Computed values

Si₂Se (space group Cmcm, No. 63), As substituting for Se (As_Se) by r2SCAN+rVV10 with HSE06 band edges => ε(0/1-) − E_v 0.39 eV, E_c − ε(0/1-) 0.11 eV